compound & space group & case & measured & theory & result \\
\hline
cubic cadmium fluoride & - & (1 1 0) face, 5.6 Å film & CdF2 (Fm-3m): ionisation energy 11.7 eV (photoemission threshold, Ar-sputtered and annealed surface, UPS) & HSE06@PBE & ionization potential 8.74 eV \\
VFe & R-3m, #166 & - & - & GGA-PBEsol & a-axis length 4.015 angstrom; c 4.915 angstrom; mass density 7.751 g/cc; mean distance to the closest neighbouring atom 2.458 angstrom; mean bond length at the V site for 8-fold coordination 2.458 angstrom \\
HfSnSe4 & Imma, #74 & - & - & GGA-PBEsol & electronic DOS in a window of about ±0.4 eV centered on the Fermi energy 0.268 states/eV per atom \\
MgZn5O6 & P3m1, #156 & N(O) defect (site 2 of 6), 1 in 18 & - & GGA-PBE & calculated max. energy gap near EF 0.842 eV; calculated energy separation between the highest filled and lowest empty states 0.000 eV \\